Simulation summary

With RPBE at r2SCAN's lattice, we obtain for Al on Si's site next to interstitial F in alpha-quartz SiO2 (space group P3221) (charge -1, C1 symmetry) a mean distance from Al to 3 O neighbours (for the defect's Al) of 1.730 Å and a bond length F-Si (at the defect) of 1.811 Å.